Simulation summary

* ZnSnO3 in C2/m: rVV10 formation enthalpy -1.6 eV/atom
* RhLa2CaBa in P4/mmm: optB88-vdW formation enthalpy -0.3 eV/atom
* Al5N2As3 in Imm2: MS2 (remark: doubtful: it includes the strain energy of another functional's geometry) formation enthalpy -0.7 eV/atom
* NiV3Ta2 in R-3m: DFT-r2SCAN formation enthalpy -0.2 eV/atom
* Zn2RhV5 in P-4m2: r²SCAN+SOC formation enthalpy -0.2 eV/atom
* ordered Ga0.4Al0.6As in Cm: DFT-r2SCAN formation enthalpy -0.6 eV/atom
* Cu2Sr in P6/mmm: DFT (LDA) formation enthalpy 0.0 eV/atom
* lutetium niobate in C2/m: r²SCAN+D3(BJ) (remark: doubtful: it includes the strain energy of another functional's geometry) formation enthalpy -3.3 eV/atom
* TiMo2 in Cmmm: DFT-HSE06 formation enthalpy 0.0 eV/atom
* SnZn2SiAs4 in I-4: r²SCAN+D3(BJ) formation enthalpy -0.3 eV/atom
* GaAl2PAs2 in Imm2: PET-MAD-S 1.6 (machine-learned potential) formation enthalpy -0.6 eV/atom
* ordered Zr0.5Ti0.5Se2 in C2/m: RPA@r²SCAN formation enthalpy -1.3 eV/atom
* Zr3S2Se4 in P3m1: r²SCAN+D3(BJ) formation enthalpy -1.7 eV/atom
* ZnRb2H4 in I4/mmm: DFT-HSE06 formation enthalpy -0.1 eV/atom
* Sc2TeS in R3m: DFT (LDA) formation enthalpy -1.8 eV/atom
* BiCa2K2As in P4mm: DFT-PBEsol formation enthalpy -0.8 eV/atom